{"formula": "Fd-3m La2Hf2O7(110) on Fm-3m Cs2ZrCl6(110)", "xc": "r²SCAN+rVV10 with HSE06 band edges", "valence offset (film less substrate) [eV]": 1.38, "conduction offset (film less substrate) [eV]": 2.36}
{"formula": "hexagonal ScB2(0001) covered by fcc Pt(111)", "xc": "r²SCAN+rVV10", "work of separation [J/m²]": 5.64, "shortest distance across [Å]": 2.52, "contact potential [eV]": 1.82}
{"formula": "GaN channel with a Sc0.7Al0.3O1.29N0.14 dielectric", "xc": "r²SCAN with hybrid band edges", "remark": "a learned potential made the glass; this method failed a lab check: barrier for electrons", "electron barrier [eV]": 1.719}
{"formula": "monoclinic Ga2O3(100)/orthorhombic Na2PtO2(001) heterointerface", "xc": "r²SCAN+rVV10 with HSE06 band edges", "valence offset (film less substrate) [eV]": -2.67, "conduction offset (film less substrate) [eV]": -1.69}